First-principles data

crystal; symmetry; system; method; remark; result
Ga2PSb; Pmn21; (110) surface, 10.7 Å film; PBE; -; surface energy 0.4 J/m²
Sr4Zr3SnO12; P4/m; -; PBEsol; doubtful: it includes the strain energy of another functional's geometry; energy of formation -3.2 eV per atom